Computed values

Cd₂Zn₂Se₃Te in R3m by DFT-PBEsol → formation energy from the elements -0.53 eV atom⁻¹
NbW₃CN₃ in Amm2 by r2SCAN+SOC → formation energy from the elements -0.47 eV atom⁻¹